Calculated properties

Ge solute atom at the [001] symmetric tilt Σ5 (310) grain boundary in face-centred cubic Rh, Rh substitutional site, 1.8 Å off the boundary plane, 1 solute/0.91 nm²; r2SCAN meta-GGA (remark: this method missed its lab check); impurity segregation energy with respect to the substitutional position in bulk Rh (negative = attractive): -0.60 eV